Simulation summary

When a Zn atom (neighbours O at 1.90, 1.98 and 2.00 Å; nearest metal Zn at 2.80 Å; 1.89 Å from the defect) with the most spin in its sphere at an O vacancy holding one H (charge 0; as H on metal; the missing O was bonded to 1 In and 3 Zn; nearest metals Zn at 1.9 Å, Zn at 2.0 Å, In at 2.2 Å, Zn at 2.2 Å and Zn at 3.1 Å) in amorphous multicomponent oxide with In, Ga and Zn cations in a mole ratio of 5:1:6 is calculated with HSE06 on r2SCAN geometries (remark: not checked against measurements; a learned potential made the glass; it may ionize in a larger cell; the isotropic part lacks core polarization; this form is never the stable one in HSE06), the isotropic ⁶⁷Zn hyperfine coupling constant is 273 MHz, the principal ⁶⁷Zn hyperfine coupling constant of smallest magnitude is 263 MHz, the ⁶⁷Zn hyperfine principal value (intermediate in magnitude) is 265 MHz and the principal ⁶⁷Zn HFCC (largest in magnitude) is 291 MHz.
We ran HSE06 on r2SCAN geometries on a Zn atom (neighbours O at 1.93, 1.97 and 2.06 Å; nearest metal Ga at 2.97 Å; 1.91 Å from the defect) at an O vacancy (charge +1; the missing O was bonded to 1 Ga and 3 Zn; nearest metals Ga at 1.8 Å, Zn at 1.9 Å, Zn at 2.3 Å, Zn at 2.7 Å and Zn at 3.0 Å) in amorphous multicomponent oxide with In, Ga and Zn cations in a mole ratio of 1:3:6 (remark: not checked against measurements; a learned potential made the glass; the isotropic part lacks core polarization; this form is never the stable one in HSE06) and found that its isotropic ⁶⁷Zn hyperfine coupling constant is 130 MHz, its principal ⁶⁷Zn hyperfine coupling constant of smallest magnitude is 121 MHz, its ⁶⁷Zn hyperfine principal value (intermediate in magnitude) is 124 MHz and its principal ⁶⁷Zn HFCC (largest in magnitude) is 146 MHz.
We ran HSE06 on r2SCAN geometries on a Zn atom (neighbours O at 1.94, 2.07 and 2.08 Å; nearest metal In at 2.82 Å; 1.66 Å from the defect) with the most spin in its sphere at an O vacancy holding one H (charge 0; as H on metal; the missing O was bonded to 1 In, 1 Ga and 1 Zn; nearest metals Zn at 1.7 Å, In at 2.1 Å, Ga at 2.5 Å, Zn at 3.2 Å and Zn at 3.5 Å) in InGaZnO4 (amorphous, quench rate = 270 K/ps) (remark: not checked against measurements; a learned potential made the glass; the isotropic part lacks core polarization; this form is never the stable one in HSE06) and found that its isotropic ⁶⁷Zn hyperfine coupling constant is 407 MHz, its principal ⁶⁷Zn hyperfine coupling constant of smallest magnitude is 396 MHz, its ⁶⁷Zn hyperfine principal value (intermediate in magnitude) is 397 MHz and its principal ⁶⁷Zn HFCC (largest in magnitude) is 428 MHz.
We ran LAK on r2SCAN geometries on a Zn atom (neighbours O at 1.95, 1.96 and 1.97 Å; nearest metal Zn at 2.84 Å; 2.08 Å from the defect) with the most spin in its sphere at an O vacancy (charge +1; the missing O was bonded to 4 Zn; nearest metals Zn at 1.9 Å, Zn at 2.1 Å, Zn at 2.3 Å, Zn at 3.1 Å and In at 3.5 Å) in amorphous In-Ga-Zn oxide (In:Ga:Zn = 1:1:4) (remark: not checked against measurements; a learned potential made the glass; the isotropic part lacks core polarization; this form is never the stable one in HSE06) and found that its isotropic ⁶⁷Zn hyperfine coupling constant is 237 MHz, its principal ⁶⁷Zn hyperfine coupling constant of smallest magnitude is 227 MHz, its ⁶⁷Zn hyperfine principal value (intermediate in magnitude) is 227 MHz and its principal ⁶⁷Zn HFCC (largest in magnitude) is 257 MHz.
When a Zn atom (neighbours O at 1.93, 1.96 and 2.06 Å; nearest metal Ga at 2.71 Å; 1.96 Å from the defect) at an O vacancy holding one H (charge 0; as H on metal; the missing O was bonded to 1 Ga and 3 Zn; nearest metals Ga at 1.6 Å, Zn at 2.0 Å, Zn at 2.1 Å, Zn at 2.8 Å and Ga at 3.2 Å) in amorphous Ga-Zn mixed oxide with a molar Ga-to-Zn ratio of 1:5 is calculated with DFT-r2SCAN (remark: not checked against measurements; a learned potential made the glass; the isotropic part lacks core polarization; this form is never the stable one in HSE06), the isotropic ⁶⁷Zn hyperfine coupling constant is 297 MHz, the principal ⁶⁷Zn hyperfine coupling constant of smallest magnitude is 286 MHz, the ⁶⁷Zn hyperfine principal value (intermediate in magnitude) is 289 MHz and the principal ⁶⁷Zn HFCC (largest in magnitude) is 316 MHz.
We ran LAK on r2SCAN geometries on a Zn atom (neighbours O at 2.01, 2.01 and 2.13 Å; nearest metal Ga at 2.68 Å; 3.33 Å from the defect) at an O vacancy holding one H (charge 0; as H on metal; the missing O was bonded to 2 Ga and 2 Zn; nearest metals Ga at 1.8 Å, Zn at 2.6 Å, Zn at 2.8 Å, Zn at 3.3 Å and Ga at 3.4 Å) in amorphous Ga-Zn mixed oxide with a molar Ga-to-Zn ratio of 1:2 (remark: not checked against measurements; a learned potential made the glass; the isotropic part lacks core polarization; this form is never the stable one in HSE06) and found that its isotropic ⁶⁷Zn hyperfine coupling constant is 248 MHz, its principal ⁶⁷Zn hyperfine coupling constant of smallest magnitude is 236 MHz, its ⁶⁷Zn hyperfine principal value (intermediate in magnitude) is 239 MHz and its principal ⁶⁷Zn HFCC (largest in magnitude) is 269 MHz.
When a Zn atom (neighbours O at 1.95, 2.02, 2.06 and 2.08 Å; H at 1.74 Å; nearest metal Ga at 2.79 Å; 1.74 Å from the defect) at interstitial H (charge 0; as H on metal; nearest metals Zn at 1.7 Å, Zn at 1.8 Å, Zn at 2.1 Å, Ga at 3.3 Å and Ga at 3.5 Å) in amorphous Ga-Zn oxide (Ga:Zn = 2:1) is calculated with DFT-r2SCAN (remark: a learned potential made the glass; the isotropic part lacks core polarization; this form is never the stable one in HSE06), the isotropic ⁶⁷Zn hyperfine coupling constant is -60.5 MHz, the principal ⁶⁷Zn hyperfine coupling constant of smallest magnitude is -48.2 MHz, the ⁶⁷Zn hyperfine principal value (intermediate in magnitude) is -55.3 MHz and the principal ⁶⁷Zn HFCC (largest in magnitude) is -77.9 MHz.
When a Zn atom (neighbours O at 1.86, 1.92 and 1.97 Å; nearest metal Zn at 2.84 Å; 1.97 Å from the defect) at an O vacancy (charge +1; the missing O was bonded to 1 Ga and 3 Zn; nearest metals Zn at 1.9 Å, Zn at 2.0 Å, Zn at 2.1 Å, Ga at 2.1 Å and Ga at 3.2 Å) in amorphous Ga-Zn mixed oxide with a molar Ga-to-Zn ratio of 1:1 is calculated with LAK on r2SCAN geometries (remark: not checked against measurements; a learned potential made the glass; the isotropic part lacks core polarization; this form is never the stable one in HSE06), the isotropic ⁶⁷Zn hyperfine coupling constant is 31.5 MHz, the principal ⁶⁷Zn hyperfine coupling constant of smallest magnitude is 25.8 MHz, the ⁶⁷Zn hyperfine principal value (intermediate in magnitude) is 28.9 MHz and the principal ⁶⁷Zn HFCC (largest in magnitude) is 39.9 MHz.